MnGaAl [P42/mmc], neutral H interstitial, 24-atom cell by PBEsol+DMFT => largest screened d-shell local moment in the paramagnetic phase 1.640 μ_B, largest instantaneous d-shell magnetic moment 2.436 μ_B